TaNbRu5Rh (#25) / DFT (PBE) / formation energy per atom -0.2 eV/atom
Mg2Cd2Se3Te (P3m1) / DFT (PBEsol) / formation energy per atom -0.8 eV/atom